PdSi₂Ti (space group P2₁/m), substitutional tin on the silicon site (SnSi) (9-fold site), 25% Sn
functional: DFT (PBEsol)
density of states within about 0.4 eV of the Fermi level: 0.536 states/eV per atom

AuBiCuSn (space group P3m1), substitutional antimony on the tin site (SbSn), 1 in 9
functional: MACE-MPA-0 (machine-learned potential)
substitution energy: 0.10 eV

As₃GaIn₂(112̄0) (space group P3m1), 4.2 Å film
functional: r2SCAN meta-GGA
calculated band gap: 1.85 eV

ZrTa (space group Cmmm)
functional: DFT (PBEsol)
density of states at the Fermi level: 1.703 states/eV per atom
mean Fermi velocity: 4.189 10⁵ m/s

anti-K2NiF4-type Ca₄OP₂(100), 8.9 Å film
functional: PBE+D4
remark: doubtful: it includes the strain energy of another functional's geometry
surface energy: 0.86 J/m2

Cd₂Se₂Te₃Zn₃ (space group R3m)
functional: MACE-MPA-0 (machine-learned potential)
formation energy: -0.54 eV/atom

Hf3Zn2CoGa3 (space group P-6)
functional: DFT (PBEsol)
remark: doubtful: the cell and its end members may not have kept one structure
energy of mixing from HfCoGa and HfZnGa in the P-62m structure: 2.865 meV/atom

CuI (space group P3m1), ultrathin sheet, 3 layers
functional: DFT-LDA
electron effective mass: 0.25 m_e